Calculated properties

AlMn in Pm-3m, no. 221, (111) in-plane biaxial strain of +2%
functional: r²SCAN
average volume per atom: 14.5 A^3/atom

PtRh₃ in I4/mmm, no. 139
functional: PET-MAD-S 1.6 (machine-learned potential)
average volume per atom: 14.1 A^3/atom

Hg₅S₄Te in R3m, no. 160
functional: HSE
calculated energy band gap: 0.00 eV

AuCs₂NaO in P4/mmm, no. 123
functional: HSE
ρ_calc: 5.051 g/cm3
average nearest-neighbor distance ⟨d_NN⟩: 2.862 Å
a: 6.086 Å
cell length c: 4.453 Å
average Cs-site bond length (2 nearest neighbors): 3.043 Å

LaPRu₂Si in I4mm, no. 107
functional: r²SCAN
basal-plane resistivity due to electron-phonon scattering at 300 K: 41.77 uOhm cm
e-ph resistivity at 300 K (I ∥ c): 15.13 uOhm cm
λ: 0.411
average distance an electron travels between collisions at 300 K: 6.826 nm

ScYInGa in P4mm
functional: GGA-PBEsol
formation energy from the elements: -0.57 eV per atom

BiSbSc₂ in P6₃/mmc, no. 194, (0001) in-plane biaxial strain of +1%
functional: r²SCAN
a: 4.252 Å
cell length c: 13.70 Å
ρ_calc: 6.513 g/cm3
average nearest-neighbor distance ⟨d_NN⟩: 2.972 Å
minimum distance from Sb to its nearest neighbors: 2.951 Å
longest center-to-vertex distance in the Sb coordination polyhedron: 2.951 Å

RbGaH4 in F-43m
functional: GGA-PBEsol
average volume per atom: 17.0 A^3/atom

ZrTiFeAl3 in R3m
functional: MVS
DOS within ~0.4 eV of E_F: 0.681 states/eV per atom
degree of spin polarisation around E_F: -20.79 %
maximum local spin moment: 2.657 μ_B

AlAs₄GaMgSn in I-4, no. 82, under 2 GPa
functional: N12
remark: without LO-TO splitting
maximum zone-center phonon frequency (no LO-TO splitting): 349 cm^-1

HfMoNi6 in P-6m2
functional: HSE
remark: without LO-TO splitting
maximum zone-center phonon frequency (no LO-TO splitting): 273 cm^-1

Cl₆InLuTl₂ in R3, no. 146
functional: HSE
average volume per atom: 34.6 A^3/atom

STe₆Zn₇ in R-3m, no. 166
functional: r²SCAN
remark: doubtful
DOS within ~0.4 eV of E_F: 0.330 states/eV per atom

CdNaRbTe₂ in I-4m2, no. 119
functional: GGA-PBEsol
wavenumber of the lowest-lying optical phonon at the Brillouin zone centre (negative if imaginary): 45.61 cm^-1

SSeTa₆ in Pm-3, no. 200
functional: GGA-PBEsol
transverse acoustic velocity v_T in polycrystalline form: 2.304 km s⁻¹
Debye temperature from elastic constants: 302.0 K

Rb₃SbTe₃ in R3m, no. 160
functional: r²SCAN
average volume per atom: 43.9 A^3/atom

SnGe3Si6 in I-4m2, -2% uniaxial strain along [110]
functional: LDA
remark: doubtful: the gap is so narrow that the bands may be crossed or inverted
calculated minimum vertical band gap: 0.193 eV

Ge₂SSe₃Sn₂ in Pm, no. 6, (001) in-plane biaxial strain of +3%
functional: HSE
calculated minimum vertical band gap: 1.595 eV

H₂HfSe in R3m, no. 160
functional: GGA-PBEsol
average volume per atom: 11.6 A^3/atom

MoN₂Ta₃ in P3m1, no. 156
functional: HSE
calculated energy band gap: 0.00 eV

InGa3AlSb5 in Imm2
functional: TPSSh
calculated energy band gap: 0.63 eV

H₃LiMg in R3c, no. 161, sheared by +1.5% between the [11-20] and [1-100] axes
functional: GGA-PBEsol
remark: without LO-TO splitting
maximum zone-center phonon frequency (no LO-TO splitting): 1374 cm^-1

F₈MgY₂ in C2/m, no. 12, +3% [010] uniaxial strain
functional: r²SCAN
energy relative to the unstrained structure: 6.664 meV per atom
σ (uniaxial, tension positive): 5.438 GPa

Bi₂CaO₆Sr in R3, no. 146, -2.25% biaxial (10-10) strain at constant perpendicular cell length
functional: GGA-PBEsol
remark: without LO-TO splitting
maximum zone-center phonon frequency (no LO-TO splitting): 625 cm^-1